First-principles data

formula; space group; system; functional; remark; result
AgK2As3Se6; P2_1/c; antisite silver on the arsenic sublattice, Wyckoff position 4e (0.28, 0.09, 0.66), at the chemical potential limit most favorable to the defect; r2SCAN+rVV10 with HSE06 band edges; -; formation energy with the Fermi level at midgap 0.81 eV
FeS6F2(011) slab; P-1; top layer S, then S and F; r2SCAN+rVV10; -; azimuthally averaged tensile surface stress 0.0 N/m
Mg0.5Mn0.5Se; F-43m; random solid solution; r2SCAN+rVV10; -; atomic volume 25.4 Å3/atom
La4N2S3(100) slab; Pnnm; top layer a half layer of S, then N, from the bulk band edges; r²SCAN; -; E_vac − E_CBM 3.26 eV
rock salt magnesium sulfide; -; hydrogen interstitial; r2SCAN with HSE06 band edges; -; "unpaired electron number in the q = +1 state 0.00; unpaired electron number in the q = 0 state 1; unpaired electron number in the q = -1 state 0.00"
CsYCdSe3 (cesium yttrium cadmium selenide); Cmcm; vacant cadmium site, in the growth regime where the defect forms most readily; r2SCAN+rVV10 with HSE06 band edges; further charges may be stable; formation energy with the Fermi level at midgap 0.18 eV
SrCaN (strontium calcium nitride); R3m; -; r2SCAN+rVV10; -; "nearest-neighbour bond length d(Ca–N) 2.45 angstrom; nearest-neighbour bond length d(Sr–N) 2.56 angstrom"
Pu2C3-type yttrium sesquicarbide(211) slab; -; top layer Y, then Y and C and, on the other side, top layer Y, then C and C; r²SCAN; -; "mean specific surface energy 1.31 J/m²; mean tensile surface stress τ (in-plane average) -0.1 N/m"
La2MgZnTe5 (lanthanum magnesium zinc telluride); Cmc2_1; antisite magnesium on the zinc sublattice, in the growth regime where the defect forms most readily; r2SCAN+rVV10 with HSE06 band edges; -; energy of formation for net charge 0 with the electron chemical potential at the VBM 0.21 eV
MnTi2Te6; C2/m; -; r2SCAN+rVV10; -; computed monolayer band gap 0.00 eV
Ba4Ti3O10; Fmm2; N on O's site, site 8d at 0.24 0 0.27; r2SCAN with HSE06 band edges; -; "(+1/0) thermodynamic transition level above the valence band edge 1.53 eV; (+1/0) thermodynamic transition level below the conduction band edge 2.31 eV; (0/-1) thermodynamic transition level above the valence band edge 1.76 eV; (0/-1) thermodynamic transition level below the conduction band edge 2.08 eV"
orthorhombic zinc germanium nitride; -; nitrogen self-interstitial; r2SCAN with HSE06 band edges; -; "zero-phonon line for hole capture in charge state 0 1.64 eV; E_rel (h⁺ capture at q = 0) 0.64 eV; mean energy of the phonons coupled to hole capture by a centre of charge 0 101 meV; S (Huang–Rhys, lower bound) for h⁺ capture at q = 0 6.3; classical nonradiative hole-trapping barrier (defect charge 0 before capture) 0.40 eV; peak photon energy emitted if hole capture by the 0 charge state is radiative 1.00 eV"
MgAs2; I4122; (110) surface, ending in half a plane of Mg over 2 As, from the bulk band edges; r²SCAN; -; VBM depth below vacuum 4.62 eV
wurtzite beryllium oxide; -; vacancy-vacancy pair (Va_{Be}–Va_{O}); HSE06; -; "(+2/+1) thermodynamic transition level above the valence band edge 0.69 eV; (+2/+1) thermodynamic transition level below the conduction band edge 8.89 eV; (+1/0) thermodynamic transition level above the valence band edge 1.33 eV; (+1/0) thermodynamic transition level below the conduction band edge 8.25 eV; (0/-1) thermodynamic transition level above the valence band edge 5.53 eV; (0/-1) thermodynamic transition level below the conduction band edge 4.05 eV"
Cu2YLaO2Te2; P4mm; neutral vacant tellurium site, Wyckoff position 1a at (0, 0, 0.44), Te-rich limit; r²SCAN; -; "defect formation energy without geometry optimisation 3.20 eV; change in net magnetic moment 0.0 μ_B"
MgCd4Te5 (magnesium cadmium telluride); R3m; hydrogen interstitial; HSE06; -; "(+1/-1) thermodynamic transition level above the valence band edge 1.08 eV; (+1/-1) thermodynamic transition level below the conduction band edge 0.70 eV"
Gd0.625Y0.375VO4; I4_1/amd; random solid solution; r²SCAN; -; "mean nearest-neighbour Gd–O distance 2.40 angstrom; mean nearest-neighbour Y–O distance 2.38 angstrom"
copper cobalt sulfide(111) slab; Fd-3m; top layer a half layer of Co, then Cu; r²SCAN; -; electron work function 4.95 eV
CoSb2O6; P42/mnm; (001) surface, ending in CoO2 over SbO2, from the bulk band edges; r2SCAN+U; -; VBM depth below vacuum 6.51 eV
molybdenum sesquisulfide(20-1) slab; P2_1/m; top layer Mo, then a half layer of S, S and 2 S; r²SCAN; -; electron work function 4.26 eV
RhSi3P3(001) slab; P2_1; top layer P, then SiP, from the bulk band edges; HSE06; -; E_vac − E_CBM 4.13 eV
CeErS3; P21/m; (100) surface, ending in S over Er (out of ErS), S (out of ErS) and CeS; r²SCAN; -; surface relaxation Δz of the outer S atoms (relative to the slab center, outward positive) -0.28 angstrom
AlCdSbTe; R3m; vacant antimony site; r2SCAN+rVV10 with HSE06 band edges; further charges may be stable; "(-1/-2) thermodynamic transition level above the valence band edge 1.06 eV; (-1/-2) thermodynamic transition level below the conduction band edge 0.72 eV; (-2/-3) thermodynamic transition level above the valence band edge 1.59 eV; (-2/-3) thermodynamic transition level below the conduction band edge 0.18 eV"
SrCaTeSe; R3m; La on Ca's site; DD-RSH-CAM; -; "(+1/0) thermodynamic transition level above the valence band edge 2.66 eV; (+1/0) thermodynamic transition level below the conduction band edge 0.25 eV"
intermetallic Ca4Ni2Zn3(100) slab; C2/m; top layer Ca, then Zn; r²SCAN; -; electron work function 2.59 eV
intermetallic Fe3NiAl4(001) slab; P4/mmm; top layer Al, then Fe, Al and Ni; r²SCAN; -; electron work function 4.46 eV
Bi4As2Se3; P-3m1; -; r2SCAN+rVV10; -; "monolayer electron affinity 5.03 eV; out-of-plane distance between a layer's outermost nuclei 14.01 angstrom; strain ε of the layer when freed from the bulk -0.2 %; bulk interlayer spacing 16.70 angstrom; shortest interlayer contact 3.63 angstrom"
lanthanum aluminate; R-3c; sulfur interstitial migration, rhombohedral, q=-2; r²SCAN; -; migration barrier for 3D percolation 2.24 eV
Fe2Sr2OSe2F2(103) slab; I4/mmm; top layer a half layer of FeO, then Se, from the bulk band edges; r²SCAN; -; VBM depth below vacuum 4.11 eV
diopside-type MgCaGe2O6; -; substitutional europium impurity at the calcium site; r2SCAN with HSE06 band edges; -; "unpaired electron number in the q = +1 state 6; unpaired electron number in the q = 0 state 7"
HgZn3Te4 (mercury zinc telluride); Pmn2_1; substitutional fluorine impurity at the tellurium site, 2a position (0, 0.82, 0.86), optimal growth conditions for forming this defect; r2SCAN+rVV10 with HSE06 band edges; further charges may be stable; "energy of formation for net charge +1 with the electron chemical potential at the VBM 1.00 eV; energy of formation for net charge -1 with the electron chemical potential at the VBM 2.24 eV"
nickel molybdate(110) slab; Cmcm; top layer O, then Mo and 3 O; r2SCAN+U; -; surface relaxation Δz of the outer O atoms (relative to the slab center, outward positive) -0.10 angstrom